Calculated properties

SnSi4C5 in I-4m2, Sb substituting for Sn, 1 in 5 | GGA-PBE | lattice constant a 3.187 Å | lattice constant c 22.69 Å | mean distance from the doped site to its 4 nearest neighbours 2.114 Å | change in volume per atom -0.098 %
CNNb2 in P3m1, (11-20) surface plane, 4.9 Å thick | GGA-PBEsol | work function 3.97 eV
Si3GeSn2 in P3m1, (11-20) surface, 8.4 Å film, hydrogen-capped | GGA-PBE | surface energy relative to the bulk and H2 molecules 0.202 J/m²
HfN3TiZr in P3m1, N-site O (next to 3 Hf and 3 Zr), 1 in every 12 substituted | PW91 (remark: doubtful: it includes the strain energy of another functional's geometry) | substitution energy -1.02 eV
CoCu3 in Cmcm | GGA-PBEsol | density of states within about 0.2 eV of the Fermi level 0.777 states/eV per atom | spin polarisation near the Fermi level -59.18 % | largest spin moment on one atom 1.548 μB
Be4O7Te in F-43m, neutral O vacancy defect (4-fold site), 48-atom simulation cell, with respect to the elemental phases | GGA-PBEsol | formation energy 7.21 eV
Ni2GeSi in Pmn21, (010) surface, 15.7 Å film | DFT-LDA | work function 4.64 eV
ReO3-type tungsten trioxide, neutral Cu at an interstitial site, simulation box of 32 atoms | PBEsol+U | calculated widest gap near the Fermi level 0.384 eV | calculated gap between filled and empty levels 0.000 eV; vs observed: WO3 (P21/c): band gap = 2.7 eV (n-type)
SnHfGeSiO8 in Pmmm | GGA-PBE | hole mass (harmonic mean over directions) 1.991 m_e | shear modulus (Hill average) 101.9 GPa | Young's modulus (Hill average) 261.7 GPa | highest zone-centre vibration of the computed cell 867.9 cm⁻¹ | Poisson's ratio (Hill average) 0.284 | longitudinal speed of sound in a polycrystal 7.125 km/s
ScSi4V, slab model of the (110) surface, ~8 Å thick, indexed on the ordered crystal's axes | DFT-LDA | density of states within about 0.2 eV of the Fermi level 0.663 states/eV per atom
B2C4Li in Amm2, (010) surface plane, 11.8 Å thick | PET-OMAD-S (machine-learned potential) | surface energy 3.78 J/m2
ScPb2NbO6 in Amm2, N substituting for O (next to 1 Nb, 1 Pb and 1 Sc), 8.33% N | GGA-PBE | net spin moment of the cell 1 μB | largest spin moment on one atom 0.469 μB